Calculated properties

Q: What does r2SCAN meta-GGA give for Sr2NiIr3As4 (P-4m2, tetragonal)?
A: The ħω_p is 3.84 eV, the root-mean-square Fermi velocity is 4.50 ×10⁵ m/s, the ρλ is 16.6 ×10⁻¹⁶ Ω m², the smallest intraband plasma frequency is 2.33 eV, the largest intraband plasma frequency is 4.41 eV and the figure of merit ρλ along the optimal transport axis is 12.6 ×10⁻¹⁶ Ω m².

Q: What does r2SCAN meta-GGA give for Rb3Na2MgF9 (P-3m1, trigonal)?
A: The occupation n_4p per Rb atom is 6.0, the centroid of the occupied Rb 4p PDOS (E_F = 0) is -6.73 eV, the occupation n_2p per F atom is 5.7 and the centroid of the occupied F 2p PDOS (E_F = 0) is -1.08 eV.

Q: What does r2SCAN+rVV10 give for SnTa3Te6 (P63/mcm, hexagonal)?
A: The ħω_p is 1.91 eV, the root-mean-square Fermi velocity is 3.25 ×10⁵ m/s, the ρλ is 44.1 ×10⁻¹⁶ Ω m², the smallest intraband plasma frequency is 0.96 eV, the largest intraband plasma frequency is 2.24 eV and the figure of merit ρλ along the optimal transport axis is 32.0 ×10⁻¹⁶ Ω m².

Q: What does r2SCAN meta-GGA give for Ta2WRh9 (P4/mmm, tetragonal)?
A: The ħω_p is 5.09 eV, the root-mean-square Fermi velocity is 5.45 ×10⁵ m/s, the ρλ is 11.0 ×10⁻¹⁶ Ω m², the smallest intraband plasma frequency is 4.69 eV, the largest intraband plasma frequency is 5.28 eV and the figure of merit ρλ along the optimal transport axis is 10.2 ×10⁻¹⁶ Ω m².

Task: estimate the r2SCAN meta-GGA result for Zr3MnSi2 (Pnma).
Answer: heat of formation -0.67 eV/atom

Q: What does r2SCAN+rVV10 give for K2ZnCl4 (Pna21, orthorhombic)?
A: The Bader volume averaged over K sites is 21.7 Å³, the Bader volume averaged over Zn sites is 12.2 Å³ and the Bader volume averaged over Cl sites is 33.8 Å³.

Task: estimate the r2SCAN meta-GGA result for La2RhAl (Amm2, orthorhombic).
Answer: average Bader charge of La 1.10 e, average Bader charge of Rh -2.06 e and average Bader charge of Al -0.14 e

Task: estimate the r2SCAN meta-GGA result for EuRhSi3 (I4mm, tetragonal).
Answer: maximum integrated spin magnetization within an atomic sphere 6.66 μ_B

Q: What does r2SCAN+rVV10 give for BaY2S4 (Cmcm, orthorhombic)?
A: The occupation n_5p per Ba atom is 6.0, the Ba 5p-band center vs. VBM (occupied states) is -11.73 eV, the occupation n_4d per Y atom is 1.8, the occupation n_3p per S atom is 4.9 and the S 3p-band center vs. VBM (occupied states) is -1.71 eV.

Q: What does r2SCAN meta-GGA give for MgZr3Co4 (R-3m, rhombohedral)?
A: The Bader volume averaged over Mg sites is 5.5 Å³, the Bader volume averaged over Zr sites is 14.2 Å³ and the Bader volume averaged over Co sites is 19.4 Å³.

Q: What does r2SCAN meta-GGA give for YMg3Cu8 (R3m, rhombohedral)?
A: The Bader volume averaged over Y sites is 15.2 Å³, the Bader volume averaged over Mg sites is 6.4 Å³ and the Bader volume averaged over Cu sites is 17.8 Å³.

Task: estimate the r2SCAN meta-GGA result for NbCo (Pnma).
Answer: ħω_p 2.04 eV, root-mean-square Fermi velocity 2.30 ×10⁵ m/s, ρλ 30.0 ×10⁻¹⁶ Ω m², smallest intraband plasma frequency 1.71 eV, largest intraband plasma frequency 2.38 eV and figure of merit ρλ along the optimal transport axis 25.5 ×10⁻¹⁶ Ω m²

Task: estimate the r2SCAN+rVV10 result for C15H7F3N2OS (P-1).
Answer: formation energy relative to the convex hull 370 meV/atom, cohesive energy 5.36 eV/atom and volumetric mass density 1.61 g cm⁻³

Task: estimate the r2SCAN meta-GGA result for ScIn2 (Pnma, orthorhombic).
Answer: density of states at the Fermi energy 0.70 per eV per atom

Q: What does r2SCAN meta-GGA give for Hf3In5 (Cmmm, orthorhombic)?
A: The average Bader charge of Hf is 0.88 e and the average Bader charge of In is -0.53 e.

Task: estimate the r2SCAN meta-GGA result for MnFe14Zn (Cmmm, orthorhombic).
Answer: Bader volume averaged over Mn sites 11.7 Å³, Bader volume averaged over Fe sites 12.0 Å³ and Bader volume averaged over Zn sites 12.4 Å³